Simulation summary

Q: What does transition-state theory on optB88-vdW//r2SCAN+rVV10 give for HfCl4 adsorbed on a full inhibitor layer of benzaldehyde (bound by benzaldehyde → C7H5O* + ½ H2; 2.5 per nm²) on bare Ru(0001) (1.57 nm² cell) (remark: not checked against measurements; the inhibitors move aside, over an unknown barrier; with estimated vibrations)?
A: The molecular desorption activation energy from the local Arrhenius slope at 250 °C is 1.16 eV, the lg(k<sub>des</sub>/s⁻¹), molecular desorption, T = 150 °C is 3.8, the lg(k<sub>des</sub>/s⁻¹), molecular desorption, T = 250 °C is 6.4 and the lg(k<sub>des</sub>/s⁻¹), molecular desorption, T = 350 °C is 8.2.

Q: What does transition-state theory on ωB97M-V//r2SCAN+rVV10 give for 3-hexyne adsorbed on a-SiO<sub>2</sub> slab with 4.1 surface OH per nm² (in-plane cell area 1.45 nm²) (remark: not checked against measurements; one patch of a glass that a learned potential made; the slab has a lower form)?
A: The molecular desorption activation energy from the local Arrhenius slope at 250 °C is 0.74 eV, the lg(k<sub>des</sub>/s⁻¹), molecular desorption, T = 150 °C is 7.6, the lg(k<sub>des</sub>/s⁻¹), molecular desorption, T = 250 °C is 9.3, the lg(k<sub>des</sub>/s⁻¹), molecular desorption, T = 350 °C is 10.4 and the lg(k<sub>des</sub>/s⁻¹), molecular desorption, T = 450 °C is 11.2.

Task: estimate the transition-state theory on optB88-vdW//r2SCAN+rVV10 result for dicarbonyl(methylcyclopentadienyl)(nitrosyl)molybdenum adsorbed on a-Al<sub>2</sub>O<sub>3</sub> slab with 7.2 surface OH per nm² (in-plane cell area 1.11 nm²) (remark: not checked against measurements; one patch of a glass that a learned potential made; the slab has a lower form).
Answer: molecular desorption activation energy from the local Arrhenius slope at 250 °C 1.11 eV, lg(k<sub>des</sub>/s⁻¹), molecular desorption, T = 150 °C 5.2, lg(k<sub>des</sub>/s⁻¹), molecular desorption, T = 250 °C 7.7, lg(k<sub>des</sub>/s⁻¹), molecular desorption, T = 350 °C 9.4 and lg(k<sub>des</sub>/s⁻¹), molecular desorption, T = 450 °C 10.6

Task: estimate the transition-state theory on r2SCAN+rVV10 result for MoO2Cl2 adsorbed on a full inhibitor layer of acetylacetone (enol) (bound by Hacac + OH* → C5H7O2* + H2O; 3.3 per nm²), less one molecule per cell, on a-HfO<sub>2</sub> slab with 6.7 surface OH per nm² (in-plane cell area 1.19 nm²) (remark: not checked against measurements; one patch of a glass that a learned potential made; with estimated vibrations).
Answer: molecular desorption activation energy from the local Arrhenius slope at 400 °C 1.21 eV, log10(ν<sub>des</sub> / s⁻¹) for desorption of the intact molecule at 400 °C 17.9, lg(k<sub>des</sub>/s⁻¹), molecular desorption, T = 250 °C 6.3, lg(k<sub>des</sub>/s⁻¹), molecular desorption, T = 400 °C 8.9 and lg(k<sub>des</sub>/s⁻¹), molecular desorption, T = 550 °C 10.5